DFT results

compound; symmetry; case; functional; remark; E_form [eV per atom]; observed
Cr2S3; R-3, No. 148; -; MACE-MPA-0 (machine-learned potential); -; -0.69; Cr2S3 (phase not stated): formation enthalpy -110 kcal/mol, or -0.954 eV/atom (298 K)
Ca2CuFeO4; P4/mmm; -; PBE+rVV10L; -; -1.96; -
BaFe2HfO6; R3, No. 146; -; PBE; -; -2.20; -
Bi2SeTe2; -; freestanding sheet; MS2; -; -0.23; -
BiS2; P63/mmc, No. 194; -; r2SCAN+D3(BJ); -; 0.00; -
Hf3SnO8; P-4m2, No. 115; -; SCAN; doubtful: it includes the strain energy of another functional's geometry; -3.34; -
WMoO6; P21, No. 4; -; PBEsol; -; -2.12; -
Hg2SbCl; R3m, No. 160; -; MACE-MPA-0 (machine-learned potential); -; -0.21; -
Sn2GeSiO6; R3, No. 146; -; PBE; doubtful: it includes the strain energy of another functional's geometry; -1.71; -
Ta3NbSe10; Pmm2, No. 25; -; r2SCAN; -; -0.49; -
LaCrTeO6; P-31m, No. 162; -; PBEsol; -; -2.00; -
HfTi3CN; Amm2, No. 38; -; PET-OMAD-S (machine-learned potential); -; -1.07; -
TlInS3; R3m, No. 160; -; PBE+D3(BJ); -; -0.41; -
Cd2HfGeO6; R3, No. 146; -; PBE; -; -1.95; -
W3MoS7Se; P3m1, No. 156; -; r2SCAN+rVV10; doubtful: it includes the strain energy of another functional's geometry; -0.94; -
W2O5; Cmmm; -; LDA; -; -2.55; W2O5 (phase not stated): formation enthalpy -1419.2 kJ/mol
Cd5ZnSe6; R3; -; LDA; doubtful: it includes the strain energy of another functional's geometry; -0.52; -
CuZr; Cmcm, No. 63; -; PET-MAD-S 1.6 (machine-learned potential); -; -0.14; -
GdAlO3 perovskite; -; -; PBE+U; -; -3.68; formation enthalpy -1785 kJ/mol (perovskite, 298 K)
pyrite-type PdSe2; -; relaxed from the Pbca structure; LDA; -; -0.31; -
Zn2SSe; R3m, No. 160; -; SevenNet-l3i5 (machine-learned potential); -; -0.76; -
InGa2Al3N6; Cm, No. 8; -; PBEsol; -; -0.96; -
Ni2PdSn; Fm-3m, No. 225; -; LDA; doubtful: it includes the strain energy of another functional's geometry; -0.22; -
Ca2GaTaO6; I4/m, No. 87; -; PBEsol; -; -2.86; -
HfPt2Se6; P-3m1, No. 164; -; r2SCAN+rVV10; doubtful: it includes the strain energy of another functional's geometry; -0.80; -
HfSnS4; P3m1, No. 156; -; r2SCAN+D3(BJ); -; -1.24; -
HfTiSe2Te2; -; freestanding sheet; PBEsol; doubtful: it includes the strain energy of another functional's geometry; -0.93; -
Cd3HgO4; C2/m, No. 12; -; PBE+D3(BJ); doubtful: it includes the strain energy of another functional's geometry; -0.86; -
AlVSi2S2; P4mm, No. 99; -; SevenNet-l3i5 (machine-learned potential); -; -0.40; -
Ga2NP; P3m1, No. 156; -; PBE+D3(BJ); -; 0.02; -
ZrWMo2N4; P2/m; -; PET-MAD-S 1.6 (machine-learned potential); -; -0.74; -
Ca2SbCl; P3m1; -; PBE; -; -1.47; -